crystal  case  theory  remark  result
OH-terminated wurtzite ZnO(0001) with a bridging hydroxyl density of 5.6 nm⁻²  tetrakis(dimethylamido)hafnium adsorbed on a full inhibitor layer of (dimethylamino)trimethylsilane (bound by SiMe3(NMe2) + H* → SiC3H9* + C2H7N; 2.8 per nm²), 1.44 nm² of surface per supercell  r²SCAN+rVV10  the polar slab has an unscreened field  shortest distance from the molecule's N to an inhibitor's H 2.65 Å; height of the precursor's Hf above the undisturbed layer's top heavy atom 4.2 Å; net Bader charge of the adsorbed molecule 0.01 e
bare Cu(111)  tris(dimethylamino)silane adsorbed on a full inhibitor layer of aniline (bound by aniline → C6H6N* + ½ H2; 5.4 per nm²), less one molecule per cell,, 1.48 nm² cell  r²SCAN+rVV10  -  shortest distance from the molecule's N to an inhibitor's H 2.46 Å; height of the precursor's Si above the undisturbed layer's top heavy atom 2.5 Å; net Bader charge of the adsorbed molecule 0.00 e